Computed values

CuAgB2Se4 in P-1 was studied in HSE06 hybrid DFT, where its calculated band gap equals 0.0 eV.
Within HSE06 hybrid DFT, Mo4 Nb1 Ti1 in P-3m1, no. 164 is found to have a D(E) averaged from about 0.2 eV below to about 0.2 eV above E<sub>F</sub> of 0.639 states/eV per atom, a Voigt–Reuss–Hill shear modulus of 71.06 GPa, a VRH Young's modulus of 193.6 GPa, a C<sub>11</sub> of 355.5 GPa, a C<sub>12</sub> of 166.3 GPa and a C<sub>13</sub> of 207.0 GPa.
Within PET-OMat-S (machine-learned potential), Ca2 La1 Lu1 in P4mm, no. 99 is found to have a compression modulus of 23 GPa.
Within GGA-PBEsol, barium digermanate (BaGe<sub>2</sub>O<sub>5</sub>) in C2/c, no. 15 is found to have a static ε<sub>r</sub> of 28.
Ba3 Cd1 Sb4 Zn1 in Cm, no. 8 was studied in PET-OMat-S (machine-learned potential), where its atomic volume equals 35 Å³/atom.
Cu1 Lu1 O2 in P6<sub>3</sub>/mmc, no. 194 (-1% biaxial strain in the (10-10) plane) was studied in MS0, where its E(ε) − E(0) equals 4.489 meV/atom and its mean biaxial stress (tension positive) equals -2.660 GPa.
Within optB88-vdW, Ge1 Nb4 Si3 Te4 in I-42m, no. 121 is found to have a D(E) averaged from about 0.4 eV below to about 0.4 eV above E<sub>F</sub> of 0.481 states/eV per atom.
Within r2SCAN+D3(BJ), Be2 S2 Se1 Te3 Zn4 in C2, no. 5 is found to have a calculated band gap of 1.9 eV.